* chromium cobalt germanide (CrCoGe) (space group P6_3/mmc, #194): r2SCAN+SOC calculated VBM–CBM gap 0.00 eV
* lithium barium indium antimonide (LiBaInSb2) (space group I-4m2, #119): B3PW91 calculated VBM–CBM gap 0.78 eV
* La6Te4SO (space group C2/m, #12), under an applied pressure of 8 GPa: DFT-HSE06 calculated VBM–CBM gap 0.00 eV
* RuCd2 intermetallic (space group I4/mcm, #140), at the lattice parameters of RuSn2: DFT-HSE06 calculated VBM–CBM gap 0.00 eV